{"formula": "SiAlBOxNy glass (Si:Al:B = 66:17:17, O:N = 68:32)", "xc": "r²SCAN+rVV10", "remark": "a learned potential made the glass", "density [g cm⁻³]": 2.503, "modulus of elasticity [GPa]": 111, "average cation coordination number": 3.85, "average bond length [Å]": 1.659, "formation energy E_f [eV atom⁻¹]": -2.24}
{"formula": "amorphous Si60B40 oxynitride with 50% N", "xc": "r²SCAN with HSE06's shift", "remark": "a learned potential made the glass", "calculated optical band gap E_g from the Tauc plot [eV]": 4.99, "optical constant n at 633 nm": 1.713}
{"formula": "amorphous Ge39P12Se27S22", "xc": "r²SCAN with HSE06's shift", "remark": "a learned potential made the glass; this method failed a lab check: Tauc gap, between like materials", "calculated optical band gap E_g from the Tauc plot [eV]": 1.05}
{"formula": "Hf0.54Zr0.32Si0.14O2 glass", "xc": "r²SCAN with HSE06's shift", "remark": "a learned potential made the glass", "calculated optical band gap E_g from the Tauc plot [eV]": 5.25, "optical constant n at 633 nm": 2.045}
{"formula": "Si0.13Sb0.2Te0.35Se0.32 glass", "xc": "r²SCAN with HSE06's shift", "remark": "a learned potential made the glass", "optical constant n at 1550 nm": 3.355}
{"formula": "Zn0.47Sn0.33W0.2O1.73 glass", "xc": "r²SCAN+rVV10", "remark": "a learned potential made the glass", "density [g cm⁻³]": 6.257, "modulus of elasticity [GPa]": 82.7, "average cation coordination number": 4.99, "average bond length [Å]": 1.981, "formation energy E_f [eV atom⁻¹]": -1.83}
{"formula": "Sn0.44Al0.32In0.24O1.72 glass", "xc": "r²SCAN+rVV10", "remark": "a learned potential made the glass", "density [g cm⁻³]": 5.723, "modulus of elasticity [GPa]": 129, "average cation coordination number": 5.49, "average bond length [Å]": 2.023, "formation energy E_f [eV atom⁻¹]": -2.18}
{"formula": "As0.27Sb0.06Te0.549Se0.121 glass", "xc": "r²SCAN+D3", "remark": "a learned potential made the glass", "energy of formation [eV atom⁻¹]": 0.0665}
{"formula": "amorphous Si56H31N13 at 2.014 g/cm³", "xc": "r²SCAN+rVV10", "remark": "a learned potential made the glass", "modulus of elasticity [GPa]": 70.1, "mean number of nearest neighbours": 3.80, "average bond length [Å]": 2.163, "formation energy E_f [eV atom⁻¹]": -0.0749, "hydrostatic stress (compression positive) [GPa]": 0.99}
{"formula": "SiOxNy glass (O:N = 64:36)", "xc": "HSE06", "remark": "a learned potential made the glass", "calculated energy gap including band tails [eV]": 4.22}
{"formula": "amorphous Zn77Sn23 oxide", "xc": "r²SCAN with HSE06's shift", "remark": "a learned potential made the glass", "optical constant n at 633 nm": 2.065}
{"formula": "Ta0.74Hf0.26O2.37 glass", "xc": "r²SCAN with HSE06's shift", "remark": "a learned potential made the glass", "calculated optical band gap E_g from the Tauc plot [eV]": 4.65, "optical constant n at 633 nm": 2.113}
{"formula": "amorphous Si70B30 oxynitride with 43% N", "xc": "r²SCAN+rVV10", "remark": "a learned potential made the glass", "density [g cm⁻³]": 2.512, "modulus of elasticity [GPa]": 126, "average cation coordination number": 3.69, "average bond length [Å]": 1.620, "formation energy E_f [eV atom⁻¹]": -1.96}
{"formula": "AlSiOxNy glass (Al:Si = 93:7, O:N = 72:28)", "xc": "r²SCAN with HSE06's shift", "remark": "a learned potential made the glass", "calculated optical band gap E_g from the Tauc plot [eV]": 4.65, "optical constant n at 633 nm": 1.785}
{"formula": "Ge0.4As0.2P0.09Te0.31 glass", "xc": "r²SCAN", "remark": "a learned potential made the glass", "static dielectric constant": 27.3}
{"formula": "La0.83Si0.12Al0.05O1.56 glass", "xc": "r²SCAN+rVV10", "remark": "a learned potential made the glass", "density [g cm⁻³]": 5.846, "modulus of elasticity [GPa]": 78.9, "average cation coordination number": 6.26, "average bond length [Å]": 2.390, "formation energy E_f [eV atom⁻¹]": -3.61}